Ga at the Σ13 (320)[001] symmetric tilt grain boundary in fcc Cu, substituting on the most open Cu site, one solute atom per 0.69 nm² by r2SCAN (remark: this method missed its lab check) -> segregation energy from a substitutional site in bulk Cu (negative if bound) -0.20 eV